DFT results

r2SCAN on r2SCAN+rVV10 geometries gives a C atom (bonded to 2 H, N and C; C-N 1.45 Å, C-C 1.53 Å) of intact adsorbed Hf(NEtMe)4 on bare Ru(0001) (coverage 0.63 per nm²) (remark: the hole is probably overscreened in this small cell; a charge-transfer final state, so the main line may lie higher) a Q_Bader of C (final state, incl. core-hole charge) of -0.70 e and a number of electrons gained by the adsorbate on core-hole formation from Bader analysis, which overestimates the charge transfer of 0.63.

PBEsol on HSE06 geometries predicts that interstitial H neighboring interstitial H (Hᵢ–Hᵢ) in monoclinic ZrO₂ [P2₁/c] (charge -1, spin 1/2, about C1 symmetry, nucleus: H with 2 Zr at 1.92 to 2.07 Å and 2 O at 2.17 Å, part of the defect, 3.63 Å from the atom with the most spin) (remark: this charge is never the stable one) has an isotropic component of the ¹H hyperfine tensor of -1.50 MHz, a ¹H anisotropic hyperfine constant b (A∥ = a + 2b) of 0.79 MHz and a Voronoi atomic spin population ρ of 0.003 electrons.

LDA on r2SCAN+rVV10 geometries predicts that a short-circuited thin-film capacitor of (001)-oriented P4mm PbTiO₃ contacted by the RuO₂ planes of two SrRuO₃(001) electrodes (17 cation planes thick, ending in PbO, cubic perovskite SrRuO3 strained to fit the film, abrupt single-domain model) (remark: not checked against measurements; a band edge is near the Fermi level in r2SCAN+rVV10, so carriers may spill into the film) has an out-of-plane E-field in the film (negative if depolarizing) of -3.6 MV/cm.

r2SCAN+rVV10//rev-vdW-DF2 gives an adlayer of CH3 on Si-terminated TiSi(210) (axes b < c < a) (0.97 nm² cell) (remark: not checked against measurements) a ΔE_ads per adsorbate (mean, 1.0 nm^-2, negative = exothermic) of -1.92 eV.

r2SCAN+rVV10 predicts that gadolinium-doped Hf₀.₅Zr₀.₅O₂ in the polar Pca2_1 phase, Gd on 12.5% of cation sites with compensating V_O on 3.12% of O sites ((001) film at 0% biaxial strain, one quasi-random Hf14Zr14Gd4O62 cell, single domain, axis 1 the long one and 3 along the polarization as counted from fluorite) has a clamped-ion piezoelectric stress constant e33 of 0.51 C/m², an ion-relaxation contribution to e33 of -1.38 C/m² and an elastic stiffness coefficient C33, clamped-ion contribution of 419 GPa.

transition-state theory on r2SCAN+rVV10 gives the etch step (*O)3SiF + HF(g) → (*O)2SiF2 + *OH (HF breaking the Si-O back bond) on a-SiO₂ (1.4 free OH nm⁻²) (at the Si that starts bonded to F at 1.58, O at 1.63, O at 1.63 and O at 1.65 Å, whose 1.65 Å bond breaks, 1.45 nm² cell) (remark: this method missed its lab check on barriers; one patch of a glass that a learned potential made; one site of one small amorphous model; other bonds change too; the surface is metastable, as it has a lower form) a log10 of the forward rate per vacant site (s⁻¹) from the gas at a reactant partial pressure of 1 Torr and 25 °C of -8.3, a log10 of the forward rate per vacant site (s⁻¹) from the gas at a reactant partial pressure of 1 Torr and 250 °C of -3.7, a log10 of the forward rate per vacant site (s⁻¹) from the gas at a reactant partial pressure of 1 Torr and 600 °C of -1.2, a log10 of the rate constant in s⁻¹ for reaction from the adsorbed state at 25 °C of -8.3, a log10 of the rate constant in s⁻¹ for reaction from the adsorbed state at 250 °C of 0.5 and a log10 of the rate constant in s⁻¹ for reaction from the adsorbed state at 600 °C of 5.2.

scalar-relativistic LDA predicts that the K + Nb system (two neutral atoms in free space) (lowest electronic state found, head-on collision, by centre-of-mass energy) (remark: not checked against measurements) has an internuclear separation at closest approach for E = 1 eV of 2.031 Å, an internuclear separation at closest approach for E = 3 eV of 1.845 Å, an internuclear separation at closest approach for E = 10 eV of 1.599 Å, an internuclear separation at closest approach for E = 30 eV of 1.344 Å, an internuclear separation at closest approach for E = 100 eV of 1.053 Å and an internuclear separation at closest approach for E = 300 eV of 0.808 Å.

r2SCAN+rVV10//rev-vdW-DF2 predicts that the elementary step Al(CH₃CH(CH₂)CH₃)(Cp)* → Al(CH₃CH(CH₂)CH₃)* + (Cp)* on the mixed Al/Sc termination of Al₃Sc(111) (remark: this method puts whole depositions too far uphill) has a ΔE_rxn (species adsorbed separately) of -1.02 eV.

DD-RSH-CAM predicts that a Co atom occupying a Ga lattice site (Co_Ga) in zinc-blende GaP [F4̄3m] (remark: may be too deep; less sure for a partly filled d or f shell; this method missed its lab check) has an ε(0/-) − Ev of 0.27 eV and an Ec − ε(0/-) of 2.04 eV. In experiments on GaP (F-43m), the defect level above the valence band is 0.41 eV (for Co, acceptor, Ga site) and the defect level below the conduction band is 0.33 eV (for Co, acceptor, one of two levels).

PBEsol predicts that a substitutional Ti impurity neighboring a monovacancy (Ti_W–V_W) in cubic W [Im3̄m] (in the lowest form on its migration path) (remark: a rival form or path lies close; this method missed its lab check) has a P_min, lowest principal value of the elastic dipole tensor Pij (P > 0 for expansion) of -12.4 eV, an intermediate eigenvalue of the elastic dipole tensor (positive for lattice expansion) of -12.2 eV and a largest principal value of the elastic dipole tensor (positive for lattice expansion) of -12.0 eV.

RPBE//rev-vdW-DF2 predicts that cleavage of hydrogen from surface-bound CH₂CHC, with CHCHC and H both staying adsorbed, on θ-CuAl₂(001) terminated by aluminum has an Ea from the adsorbed reactant of 1.49 eV.

HSE06 predicts that a C atom occupying an O lattice site (C_O) in monoclinic HfO₂ [P2₁/c] (on the O site with 3 Hf neighbours at a mean 2.08 Å, net spin 0 μB at charge +4 and 1 μB at charge +3, in a metastable form at charge +3) (remark: it has rearranged away from the named sites) has a ΔQ (+4/+3) of 2.63 amu^½ Å and a ΔR_max between charge states +4 and +3 of 0.18 Å.

PBEsol predicts that Y- and Mo-codoped o-ZrO₂ (Pca2₁), Y at 12.5% and Mo at 6.25% of the cation sublattice (stress-free, one quasi-random Zr26Y4Mo2O64 cell, uniform polarization reversal through the tetragonal structure) (remark: the same calculation in r2SCAN+rVV10 missed its lab check; probably an upper bound; real films switch at far lower fields) has an intrinsic coercive field for forward switching, from the steepest slope of the energy path of 9.0 MV/cm and an intrinsic coercive field from the maximum slope of the switching path, backward of 10.2 MV/cm.

r2SCAN predicts that cubic Si [Fd3̄m] (in shear on (111) along [-1-12], other stresses relaxed) has a relative volume change at 1.4% shear strain of 0.0 %, a relative volume change at 3.5% shear strain of 0.0 %, a relative volume change at 7% shear strain of -0.1 %, a relative volume change at 10.5% shear strain of -0.2 %, a relative volume change at 14% shear strain of -0.3 % and a relative volume change at 17.5% shear strain of -0.6 %.

harmonic transition-state theory on RPBE//rev-vdW-DF2 predicts that the elementary step Al(CH₃CH(CH₂)CH₃)3F* → Al(CH₃CH(CH₂)CH₃)3* + F* over the Al–Ir-terminated (110) surface of IrAl (remark: a bond is so stretched that an adsorbate may be little more than its pieces; the barrier may be far too high, as the path may not begin at the reactant's lowest pose) has a log10(kf/s⁻¹) at 200 °C of -2.0, a log10(kf/s⁻¹) at 300 °C of 0.5 and a log10(kf/s⁻¹) at 400 °C of 2.4.

r2SCAN-D4/SMD//B3LYP-D4 with no outer waters predicts that the aqueous equilibrium [Ti(OH)4(H2O)2] + HF ⇌ [TiF(OH)3(H2O)2] + H2O (remark: not checked against measurements, and ωB97M-V/SMD's mean absolute error on binding constants is 8.1 log units) has a decadic logarithm of Keq at 25 °C of 11.8.